vanadium monoboride (VB) [I41/amd, tetragonal] by LDA → density of states within about 0.2 eV of the Fermi energy 0.343 states/eV per atom
rock-salt lanthanum monoxide, -3% isotropic strain within the (001) plane by r²SCAN → average volume per atom 16 Å³ per atom
Cd2Hg3Te5 [R3m, rhombohedral] by LDA (remark: doubtful: it includes the strain energy of another functional's geometry) → ΔHf -0.2 eV/atom
AlRh2Ta [P4/mmm, tetragonal] by HSE (remark: without LO-TO splitting) → ω_max(Γ) 346 cm^-1